r²SCAN+rVV10 predicts that InNaH4 in Cmcm has a computed band gap of 4.55 eV. r²SCAN gives RuAsO4 in Cmmm a computed band gap of 0.00 eV.